Calculated properties

Task: estimate the WC result for monoclinic HfZr$_{2}$TiN$_{4}$ in P2/m, #10 (+1.2% (001) biaxial strain ({0001} of the parent hexagonal lattice)).
Answer: density of states N(E) averaged over approximately E$_{F}$ ± 0.4 eV 0.371 states/eV per atom

Task: estimate the r2SCAN result for monoclinic W$_{3}$NbC$_{3}$ in Cm, #8.
Answer: density of states N(E) averaged over approximately E$_{F}$ ± 0.4 eV 0.349 states/eV per atom

Q: What does PBE give for a neutral N interstitial in Ba3Sr in P63/mmc (24-atom cell)?
A: The density of states N(E) averaged over approximately E$_{F}$ ± 0.4 eV is 1.209 states/eV per atom.

Task: estimate the PBEsol result for tetragonal AgAuCu$_{2}$In$_{8}$ in P422, #89.
Answer: density of states N(E) averaged over approximately E$_{F}$ ± 0.4 eV 0.344 states/eV per atom and ΔH$_{mix}$ relative to AgCuIn$_{4}$ (I422) and AuCuIn$_{4}$ (I422) -1.020 meV per atom